Calculated properties

SCAN run on Sc4Te3Se (space group Cmmm), +2.4% uniaxial strain along [100], other dimensions held finished: electronic density of states near the Fermi level (within about 0.2 eV) = 0.639 states/eV per atom
HSE06+D3 run on TlGaSSe (space group P63mc), +2.4% uniaxial strain along [11-20] finished: unit-cell parameter a = 3.827 Å, cell parameter along the c axis = 16.44 Å, density = 6.043 g/cm^3, mean nearest-neighbour distance = 2.512 Å, d_min(Ga–first shell) = 2.387 Å, d_max from Ga to its first coordination shell = 2.620 Å